DFT results

At the r2SCAN+rVV10 level, a w-AlN(0001) capacitor (W(110) electrodes, shorted, V = 0) (8 cation planes thick, bcc W strained to fit the film, abrupt single-domain model, polarized from bottom to top, with one N vacancy in the layer of cation plane 7 from the bottom, one per 42 Å², neutral cell) (remark: not checked against measurements) shows a relaxed vacancy–Al nearest-neighbor distance of 1.90 Å.